DFT results

Formula; Symmetry; System; Theory; Remark; Result
LiNiOF; Pmmn; -; LDA+U; -; twist of the spin spiral, by the generalised Bloch theorem 0 ° per nm
GaSi3N5; P2_1; -; DFT-r2SCAN; -; volume 10.8 Å³ per atom
ordered AuGa1.5Al0.5; C222_1; (311) surface plane; DFT-r2SCAN; -; surface energy 0.90 J/m²
KMn4IrAs2; P4/mmm; -; DFT-r2SCAN; -; volume 21.7 Å³ per atom
ZnZrN; P4/nmm; -; DFT-r2SCAN; -; volume 13.1 Å³ per atom
Nb2Be17; I4/mcm; -; DFT-r2SCAN; -; energy of formation 0.03 eV per atom
ScVO3; R-3; (01-12) surface; DFT-r2SCAN; -; surface energy 1.27 J/m²
HfP2Se7; C2/c; -; r2SCAN+rVV10; -; energy of formation -0.49 eV per atom
Cs3Eu2F9; P-3m1; (10-13) surface; r2SCAN+rVV10; perhaps lowered by a distortion; surface energy 0.28 J/m²
BiScO2; P-1; -; r2SCAN+rVV10; -; "density 6.34 g/cm³; energy above competing phases 102 meV/atom; cohesive energy 5.74 eV/atom; states at Fermi level 0.08 per eV per atom"
ScTaO3(SO4); P1; -; r2SCAN+rVV10; -; "density 5.10 g/cm³; cohesive energy 6.23 eV/atom"
RbCr8O16; P4/n; -; DFT-r2SCAN; -; "density 4.49 g/cm³; energy above competing phases 11 meV/atom; cohesive energy 5.18 eV/atom; states at Fermi level 0.15 per eV per atom"